Calculated properties

[PET-OMAD-S (machine-learned potential)] Sn₂MgSrSe₄ (space group Cmmm): bulk modulus = 52 GPa